formula, space group, method, spectral width of the hyperbolic region [eV], CIELAB chroma C*ab, perceptual lightness L*, color coordinate a*, b*, smallest eigenvalue of the plasma frequency tensor [eV]
LiNiSi, "Pnma, #62", DFT-r2SCAN, 0.00, 5, 80, -1, 5, 3.91
Mg2TiWN4, "I-4m2, #119", DFT-r2SCAN, 0.92, 12, 56, 11, 5, 1.94